First-principles data

We ran r²SCAN+rVV10 on the reaction ZnEt* → Zn* + Et* (further dissociation; following ZnEt2 → ZnEt* + Et*; the grafted Zn is bonded to three Ru of the surface) on pristine Ru(0001) surface (periodic surface cell, 1.01 nm²) (remark: not checked against measurements) and found that its activation energy barrier (E_a) is 0.38 eV and its reverse activation energy is 0.49 eV.
We ran r2SCAN meta-GGA on polar orthorhombic (Pca21) ZrO2 with Gd on 6.25% of the cation sites and compensating vacancies on 1.56% of the O sites (biaxially strained (0%) (001) film, single Zr30Gd2O63 SQS, coherent polarization reversal by exchange of the polar and nonpolar spacer layers) (remark: not checked against measurements) and found that its polarization switching barrier is 22.8 meV per formula unit, its ΔE between final and initial polarization states, E_final − E_initial, with dopants kept on their original sites is 5.2 meV per formula unit and its P_s along c (ΔP/2) is 45.4 μC/cm2.
When the aqueous species Cu(H2PO2)(H2O)5⁺ (octahedral, doublet, ligand bound by 1 O; ligand, in any protonation state: hypophosphite) is calculated with ωB97M-V/SMD//B3LYP-D4 with 12 explicit outer waters, the total IAO charge on the outer water molecules is 0.30 e.
When a surface Ru atom (bonded to 6 Al and 4 Ru, and to C of the adsorbate; 0.1 Å above the adsorbate-free surface's top heavy atom) beside intact adsorbed CF3 on pristine RuAl (110) facet (adsorbate coverage of 1.00 per nm²) is calculated with PBEsol ΔSCF on r²SCAN+rVV10 geometries (remark: its lab check passed, but had no case like this; its calibration, in a metal, may not carry over; at best metastable, as a reacted form is lower), the Ru 3d5/2 BE (vs. E_F, one-point calibration to experiment) is 278.99 eV.
When P on Si's site next to interstitial H in Si2N2O [Cmc21] (charge -2, atom: O with 1 Si at 1.55 Å, 1.6 Å from the defect) is calculated with HSE06 ΔSCF on r²SCAN geometries (remark: such values missed their lab check), the ΔE_B(O 1s) relative to the perfect crystal is -4.57 eV.
We ran LAK ΔSCF on r²SCAN geometries on an In atom (with a share of the trapped electrons; neighbours O at 2.08, 2.16, 2.38 and 2.40 Å; nearest metal Ga at 2.76 Å; 1.81 Å from the defect) at an O vacancy (charge 0; the missing O was bonded to 2 In and 2 Ga; nearest metals Ga at 1.7 Å, In at 1.8 Å, In at 2.4 Å, Ga at 2.5 Å and In at 3.3 Å) in InGaZnO4 in a low-density amorphous state at 5.53 g/cm³ (remark: not checked against measurements; a learned potential made the glass) and found that its In 3d XPS binding energy shift vs. the mean over In atoms in the defect-free film is -0.32 eV.
When Cu on Ga's site in β-Ga2O3 [C2/m] (charge +1, spin 3/2, on the Ga site with 6 O at a mean 2.00 Å, about Cs symmetry, nucleus: O with 3 Ga at 1.89 to 2.04 Å, 3.24 Å from the atom with the most spin) is calculated with HSE06 hybrid DFT, the ¹⁷O HFC principal value A_ii (lowest in magnitude) is -1.69 MHz, the ¹⁷O principal hyperfine coupling constant (middle by magnitude) is -1.85 MHz, the ¹⁷O A-tensor eigenvalue of largest magnitude is -60.1 MHz and the core-polarization contribution to the ¹⁷O isotropic hyperfine coupling constant is 16.6 MHz.
When the etch step (*N)2(*NH)SiCl + HF(g) + HF(g) → (*N)2(*NH)SiF + HCl(g) + HF(g) (HF replacing Cl, with a second HF as the proton's relay) on β-Si3N4(0001) slab covered with 6.0 Cl/nm² and 6.0 NH/nm² (supercell cross-section 1.50 nm²) is calculated with HSE06-D3(BJ)//r²SCAN+rVV10 (remark: not checked against measurements), the pre-reaction coadsorption energy of the two molecules (negative values indicate binding) is -0.52 eV, the overall reaction energy (isolated reactants to isolated products) is -0.46 eV, the reaction energy from separated reactants to adsorbed products is -0.93 eV and the ΔE for desorbing both volatile reaction products is 0.47 eV.
When the reaction O-[C3H9Si]* + Ru(EtCp)2 → O-Ru(EtCp)* + [C3H9Si]EtCp (Ru(EtCp)2 = bis(ethylcyclopentadienyl)ruthenium) at a full inhibitor layer of (dimethylamino)trimethylsilane (bound by SiMe3(NMe2) + H* → SiC3H9* + C2H7N; 2.8 per nm²) on amorphous SiO2 surface bearing 4.1 OH groups per nm² (simulation cell cross-section 1.45 nm²) is calculated with r²SCAN+rVV10 (remark: not checked against measurements; from a constrained structure, not a true saddle; one patch of a glass that a learned potential made; the slab has a lower form), the E_TS relative to the separated reactants is 4.18 eV and the activation energy from the adsorbed state is 4.83 eV.
When Ni(CH2CHCH2)Cp adsorbed on Ni(111) is calculated with RPBE//rev-vdW-DF2 (remark: the same calculation in rev-vdW-DF2 missed its lab check), the formation energy (against Ni(CH2CHCH2)Cp(g)) is 0.55 eV and the energy of formation from Ni(s), CH4(g) and H2(g) is 11.18 eV.
When the reaction of adsorbed Mo(NH3)F to form adsorbed Mo(NH2)(HF) at the molybdenum/nitrogen-terminated (001) face of beta-phase Mo2N is calculated with r²SCAN+rVV10//rev-vdW-DF2 (remark: this method puts whole depositions too far uphill), the energy change of the surface reaction, each species adsorbed on its own is 1.09 eV.
We ran rev-vdW-DF2 on r²SCAN+rVV10 geometries on one Ar atom in Al2O3 in the amorphous state (most stable location in one simulation box, center-to-nearest-atom distance in undisturbed glass: 2.37 Å, shortest contact: Ar···Al 2.71 Å) (remark: not checked against measurements; a learned potential made the glass) and found that its E(host + dissolved gas) − E(host) − E(free gas) is 0.95 eV.
When an O atom (bonded to 2 Ga and 1 Zn; 3.25 Å from the defect) at an O vacancy (charge +2; the missing O was bonded to 1 In, 1 Ga and 2 Zn; nearest metals Zn at 1.7 Å, Zn at 2.1 Å, Ga at 2.3 Å, In at 2.7 Å and Zn at 3.1 Å) in amorphous In-Ga-Zn-O (In:Ga:Zn = 1:1:4) is calculated with HSE06 on r²SCAN geometries (remark: such values missed their lab check; a learned potential made the glass), the electric quadrupole coupling constant C_Q of the O-17 nucleus is 5.61 MHz.
We ran LAK with a full core hole on r²SCAN geometries on an O atom (neighbours Ga at 1.83 Å (which has 4 O), Ga at 1.85 Å (4 O), In at 2.32 Å (6 O)) in amorphous In-Ga-Zn-O (In:Ga:Zn = 1:2:1) (melt-quench model no. 4, without defects, 1 eV smearing, energy calibration from the experimental ZnO peak position) (remark: not checked against measurements; a learned potential made the glass) and found that its O K-edge absorption cross section at the 1st of 3 peaks is 1.08 Mb, its maximum cross-section σ_max of O K-edge absorption peak 2 of 3 is 1.01 Mb and its oxygen K-edge X-ray absorption cross section at peak 3 of 3 is 0.48 Mb.
When the reaction Si-H* + Ti(OiPr)4 → Si-Ti(OiPr)3* + iPrOH (ligand exchange on a hydrogen-ended surface) on H-terminated Si0.5Ge0.5(100)-(2×1) with one H per dimer atom (periodic surface cell, 1.22 nm²) is calculated with ωB97M-V//r²SCAN+rVV10 (remark: not checked against measurements; one random arrangement of the alloy), the energetic span δE, max(E_j − E_i) with state j after state i, desorption included is 1.40 eV.
When Y-substituted wurtzite GaN (8.33% cation-site substitution) (ε = +3% (biaxial), (0001) film, Ga44Y4N48 SQS supercell, collective wurtzite-to-wurtzite inversion via the layered-hexagonal geometry) is calculated with r2SCAN meta-GGA (remark: the same calculation in r2SCAN+rVV10 missed its lab check; real films switch at far lower fields), the intrinsic coercive field from the maximum slope of the switching path, forward is 31.3 MV/cm and the intrinsic E_c from the steepest slope of the path (backward) is 31.3 MV/cm.